LDA run on layered hexagonal Ga0.75Sc0.25N alloyed with Y (8.33% of the cation sublattice), flat layers imposed, stress-free, one quasi-random Ga32Sc12Y4N48 cell (remark: not checked against measurements) finished: a-axis lattice constant = 3.447 Å, c-axis lattice parameter = 4.547 Å
r2SCAN+rVV10 run on wurtzite AlN:O with 6.25% anion-site substitution and 2.08% of cation sites vacant for charge compensation, (0001) film at -2% biaxial strain, Al47N45O3 cell (remark: not checked against measurements) finished: a-axis lattice constant = 3.042 Å, c-axis lattice parameter = 5.016 Å
GGA-PBEsol run on perovskite SrTiO3 with 1 Hf for Ti in 4 formula units, (110) film at -2% biaxial strain, space group P1, pseudocubic axes a ≤ b (remark: not checked against measurements; for one orientation of the dopants) finished: a-axis lattice constant = 3.925 Å, unit cell parameter b = 3.942 Å, c-axis lattice constant = 3.863 Å, V/Z = 59.73 Å^3, mean angle subtended at a shared anion by adjacent octahedral cations = 164.4 °, max. cell-angle deviation from 90° = 2.0 °
HSE run on wurtzite Al0.83Sc0.17N with Lu on 12.5% of the cation sites, stress-free, one quasi-random Al34Sc8Lu6N48 cell (remark: not checked against measurements) finished: a-axis lattice constant = 3.269 Å, c-axis lattice parameter = 5.028 Å
r²SCAN run on BaTl2 (No. 194) finished: cell parameter a = 5.292 Å, c-axis lattice parameter = 8.565 Å
r2SCAN+rVV10 run on polar orthorhombic (Pca21) HfO2 with 12.5% Ce on the cation sites, the dopants filling adjacent cation planes in turn, normal to the b axis, stress-free, Hf28Ce4O64 cell finished: a-axis lattice constant = 5.268 Å, b-axis lattice parameter = 5.077 Å, c-axis lattice parameter = 5.104 Å
r²SCAN run on layered hexagonal Al0.75Sc0.25N (layers constrained to be planar) doped with 12.5% Ca on the cation sublattice and charge-compensated by 4.17% vacancies on the N sublattice, stress-free, one quasi-random Al30Sc12Ca6N46 cell (remark: not checked against measurements; an electronic state is unsure) finished: a-axis lattice constant = 3.493 Å, c-axis lattice parameter = 4.330 Å
GGA-PBEsol run on polar orthorhombic (Pca21) Hf0.5Zr0.5O2 with Gd on 12.5% of the cation sites and compensating vacancies on 3.12% of the O sites, stress-free, one quasi-random Hf14Zr14Gd4O62 cell (remark: not checked against measurements) finished: a-axis lattice constant = 5.257 Å, b-axis lattice parameter = 5.080 Å, c-axis lattice parameter = 5.128 Å
GGA-PBEsol run on perovskite phase of BaZrO3, (110) film at +2% biaxial strain, space group Ibam, pseudocubic axes a ≤ b (remark: not checked against measurements) finished: a-axis lattice constant = 4.190 Å, unit cell parameter b = 4.190 Å, c-axis lattice constant = 4.262 Å, V/Z = 74.76 Å^3, mean angle subtended at a shared anion by adjacent octahedral cations = 173.1 °, max. cell-angle deviation from 90° = 2.0 °
GGA-PBEsol run on wurtzite GaN finished: cell parameter a = 3.181 Å, c-axis lattice parameter = 5.182 Å [measured: a = 3.18, c = 5.17 Å (hexagonal, 300 K)]
r²SCAN run on Pca2₁ HfO2 with La on 3.12% and Ta on 3.12% of the cation sites, stress-free, one quasi-random Hf30LaTaO64 cell (remark: not checked against measurements) finished: a-axis lattice constant = 5.263 Å, b-axis lattice parameter = 5.049 Å, c-axis lattice parameter = 5.078 Å
LDA run on rutile TiO2, (101) film at +0.5% biaxial strain, space group P21/c, the ideal rutile cell's axes (remark: not checked against measurements) finished: a-axis lattice constant = 4.562 Å, unit cell parameter b = 4.574 Å, c-axis lattice constant = 2.916 Å, V/Z = 30.42 Å^3, max. cell-angle deviation from 90° = 0.5 °